Computed values

PBEsol, fully quasi-harmonic gives Ta₃B₂ (P4/mbm) a mean linear thermal expansion coefficient at 300 K (full QHA, PBEsol) of 5.1 10⁻⁶/K.
PBEsol gives skutterudite LaOs₄Sb₁₂ a mean linear thermal expansion coefficient at 300 K (full QHA, PBEsol) of 8.6 10⁻⁶/K and a fraction of the positive contribution to thermal expansion canceled by modes with negative Grüneisen parameters at 300 K (PBEsol) of 0.0 %.
PBEsol gives YZn₂ (Imma) a mean linear thermal expansion coefficient at 300 K (full QHA, PBEsol) of 16.6 10⁻⁶/K and a PBEsol percentage of the other modes' thermal expansion cancelled at 300 K by phonons that stiffen on expansion of 0.0 %.
Measurements on ZnSe (F-43m) find a linear thermal expansion coefficient of 7.2 10⁻⁶/K (CVD). PBEsol, fully quasi-harmonic predicts that ZnSe has a mean linear thermal expansion coefficient at 300 K (full QHA, PBEsol) of 7.7 10⁻⁶/K.
PBEsol gives BaTb2MgO5 (Immm) a mean linear thermal expansion coefficient at 300 K (full QHA, PBEsol) of 14.5 10⁻⁶/K and a fraction of the positive contribution to thermal expansion canceled by modes with negative Grüneisen parameters at 300 K (PBEsol) of 0.0 %.
PBEsol gives ScNb₄GaSi₃ (P1̄) a mean linear thermal expansion coefficient at 300 K (full QHA, PBEsol) of 7.2 10⁻⁶/K and a PBEsol percentage of the other modes' thermal expansion cancelled at 300 K by phonons that stiffen on expansion of 0.0 %.
PBEsol predicts that PrZn2 (Imma) has a mean linear thermal expansion coefficient at 300 K (full QHA, PBEsol) of 20.0 10⁻⁶/K, a PBEsol percentage of the other modes' thermal expansion cancelled at 300 K by phonons that stiffen on expansion of 0.0 % and a PBEsol thermal expansion mismatch with 21 × 10⁻⁶/K (average linear coefficient at 300 K) of 2.9 10⁻⁶/K.
PBEsol gives TiAlSi (Cmcm) a mean linear thermal expansion coefficient at 300 K (full QHA, PBEsol) of 10.8 10⁻⁶/K and a PBEsol percentage of the other modes' thermal expansion cancelled at 300 K by phonons that stiffen on expansion of 0.0 %.
PBEsol gives skutterudite UPt₄Ge₁₂ a mean linear thermal expansion coefficient at 300 K (full QHA, PBEsol) of 11.2 10⁻⁶/K and a PBEsol percentage of the other modes' thermal expansion cancelled at 300 K by phonons that stiffen on expansion of 4 %.
PBEsol, fully quasi-harmonic gives Mg₃CuAl₃Si₂ (P6̄2m) a mean linear thermal expansion coefficient at 300 K (full QHA, PBEsol) of 17.2 10⁻⁶/K.
PBEsol gives B1 ScS a mean linear thermal expansion coefficient at 300 K (full QHA, PBEsol) of 13.3 10⁻⁶/K and a PBEsol percentage of the other modes' thermal expansion cancelled at 300 K by phonons that stiffen on expansion of 0.0 %.
PBEsol gives rock salt YbSe (Fm3̄m) a mean linear thermal expansion coefficient at 300 K (full QHA, PBEsol) of 15.9 10⁻⁶/K and a PBEsol percentage of the other modes' thermal expansion cancelled at 300 K by phonons that stiffen on expansion of 0.0 %.
PBEsol predicts that Mg₂Ir₅BeB₂ (P4/mbm) has a mean linear thermal expansion coefficient at 300 K (full QHA, PBEsol) of 8.2 10⁻⁶/K and a PBEsol percentage of the other modes' thermal expansion cancelled at 300 K by phonons that stiffen on expansion of 0.0 %.
PBEsol gives Nb5GaSb2 (I4/mcm) a mean linear thermal expansion coefficient at 300 K (full QHA, PBEsol) of 8.3 10⁻⁶/K and a fraction of the positive contribution to thermal expansion canceled by modes with negative Grüneisen parameters at 300 K (PBEsol) of 0.0 %.
PBEsol predicts that Mn₈Be₃B₆ (Cmmm) has a mean linear thermal expansion coefficient at 300 K (full QHA, PBEsol) of 6.8 10⁻⁶/K and a fraction of the positive contribution to thermal expansion canceled by modes with negative Grüneisen parameters at 300 K (PBEsol) of 0.0 %.
PBEsol, fully quasi-harmonic gives Ca₂Pd₂Pt₂As₃ (I4̄m2) a mean linear thermal expansion coefficient at 300 K (full QHA, PBEsol) of 10.3 10⁻⁶/K.
PBEsol gives Ca₄Rh₆InP₆ (Im3̄m) a mean linear thermal expansion coefficient at 300 K (full QHA, PBEsol) of 12.7 10⁻⁶/K and a PBEsol percentage of the other modes' thermal expansion cancelled at 300 K by phonons that stiffen on expansion of 0.0 %.
PBEsol, fully quasi-harmonic gives Y₃ThCoC₃ (Imm2) a mean linear thermal expansion coefficient at 300 K (full QHA, PBEsol) of 6.4 10⁻⁶/K.
PBEsol, fully quasi-harmonic gives Ti3NbCN3 (R3m) a mean linear thermal expansion coefficient at 300 K (full QHA, PBEsol) of 7.3 10⁻⁶/K.
PBEsol, fully quasi-harmonic predicts that Th2PtGe2 (P63mc) has a mean linear thermal expansion coefficient at 300 K (full QHA, PBEsol) of 10.1 10⁻⁶/K.
PBEsol predicts that Yb₃Rh₃Ga₈ (Immm) has a mean linear thermal expansion coefficient at 300 K (full QHA, PBEsol) of 15.9 10⁻⁶/K, a PBEsol percentage of the other modes' thermal expansion cancelled at 300 K by phonons that stiffen on expansion of 0.0 % and a PBEsol thermal expansion mismatch with 21 × 10⁻⁶/K (average linear coefficient at 300 K) of 6.4 10⁻⁶/K.
PBEsol predicts that YbCdSn (P6̄2m) has a mean linear thermal expansion coefficient at 300 K (full QHA, PBEsol) of 20.0 10⁻⁶/K.
PBEsol, fully quasi-harmonic predicts that half-Heusler ZrRhBi has a mean linear thermal expansion coefficient at 300 K (full QHA, PBEsol) of 8.1 10⁻⁶/K.
PBEsol, fully quasi-harmonic gives Nb₄SnB₂S (P6̄m2) a mean linear thermal expansion coefficient at 300 K (full QHA, PBEsol) of 6.7 10⁻⁶/K.
PBEsol gives LaTh₃ (Pm3̄m) a mean linear thermal expansion coefficient at 300 K (full QHA, PBEsol) of 14.2 10⁻⁶/K and a PBEsol percentage of the other modes' thermal expansion cancelled at 300 K by phonons that stiffen on expansion of 0.0 %.
PBEsol predicts that skutterudite SrRu₄Sb₁₂ has a mean linear thermal expansion coefficient at 300 K (full QHA, PBEsol) of 9.3 10⁻⁶/K and a PBEsol percentage of the other modes' thermal expansion cancelled at 300 K by phonons that stiffen on expansion of 2 %.
PBEsol predicts that SmHfN₂ (R3̄m) has a mean linear thermal expansion coefficient at 300 K (full QHA, PBEsol) of 7.3 10⁻⁶/K, a PBEsol percentage of the other modes' thermal expansion cancelled at 300 K by phonons that stiffen on expansion of 0.0 % and an absolute value of the mean linear thermal expansion coefficient at 300 K (PBEsol) of 7.0 10⁻⁶/K.
PBEsol gives HfAl₄C₄ (P3̄m1) a mean linear thermal expansion coefficient at 300 K (full QHA, PBEsol) of 6.0 10⁻⁶/K and a PBEsol percentage of the other modes' thermal expansion cancelled at 300 K by phonons that stiffen on expansion of 1 %.
PBEsol gives TiNb₂GeC₂ (P6₃/mmc) a mean linear thermal expansion coefficient at 300 K (full QHA, PBEsol) of 7.0 10⁻⁶/K and a PBEsol percentage of the other modes' thermal expansion cancelled at 300 K by phonons that stiffen on expansion of 0.0 %.
When LiF (Fm-3m) is measured, the linear thermal expansion coefficient is 34.4 10⁻⁶/K (300 K). PBEsol, fully quasi-harmonic gives LiF a mean linear thermal expansion coefficient at 300 K (full QHA, PBEsol) of 46.6 10⁻⁶/K.
PBEsol, fully quasi-harmonic predicts that Re₂H (P3̄m1) has a mean linear thermal expansion coefficient at 300 K (full QHA, PBEsol) of 5.8 10⁻⁶/K.
PBEsol predicts that Ho₅Ru₂Cu₃ (R3̄m) has a mean linear thermal expansion coefficient at 300 K (full QHA, PBEsol) of 11.4 10⁻⁶/K and a PBEsol percentage of the other modes' thermal expansion cancelled at 300 K by phonons that stiffen on expansion of 0.0 %.